Computed values

SnLi2GeS4 (Cm) was studied in DFT (PBEsol), where its atomic volume equals 21 Å³ per atom. TlHg2LiTe4 (I-42m) was studied in DFT (LDA), where its atomic volume equals 33 Å³ per atom.